Simulation summary

Crystal	System	Theory	Remark	¹⁷O quadrupolar coupling constant C_Q [MHz]
a-InGaZnO4 (low density, 5.24 g/cc)	O atom (bonded to 1 In, 2 Ga and 1 Zn; 3.61 Å from the defect) at interstitial H (charge +1; as a hydroxyl; nearest metals Zn at 2.5 Å, In at 2.7 Å, Ga at 3.2 Å, Ga at 3.4 Å and Zn at 3.5 Å)	LAK on r²SCAN geometries	such values missed their lab check; a learned potential made the glass	-2.87